N2H4(a) → NH2NH(a) + H(a) on the Ir(100) facet by r2SCAN+rVV10//rev-vdW-DF2 (remark: the same calculation in rev-vdW-DF2 missed its lab check) → activation barrier from the adsorbed reactant 0.71 eV, energy of the transition state relative to the gas-phase reactant -1.51 eV
the reaction N2H4* → NH2NH* + H* on Ru(10-15) precovered with 1.8 (Cp) per nm², 1.69 nm² cell by rev-vdW-DF2 (remark: this method missed its lab check on clean surfaces' barriers) → activation barrier from the adsorbed reactant 0.64 eV, reverse activation barrier from the separately adsorbed products 1.23 eV
CF3C(O)2CHC(CF3)O* cleavage to hfac* + O* at the Rh(100) surface, hfac: hexafluoroacetylacetonate by RPBE//rev-vdW-DF2 (remark: the barrier may be too low, as DFT didn't follow the whole path) → activation barrier from the adsorbed reactant 0.38 eV